Simulation summary

Within DFT-r2SCAN, monoclinic Be₂SnGeSb₂As₂ in C2, No. 5 is found to have a calculated E_g of 0.17 eV.